tetragonal GaAsS₄ in I-4, at 3 GPa; r²SCAN; static ε_r 9.1
YVB4 in P6/mmm; PET-OMAD-S (machine-learned potential); elastic stiffness c44 197.4 GPa; Poisson's ratio (Voigt–Reuss–Hill average) 0.145; polycrystalline longitudinal sound velocity 9.265 km s⁻¹; aggregate shear-wave velocity V_S 5.971 km s⁻¹; Debye temperature from elastic wave velocities 921.4 K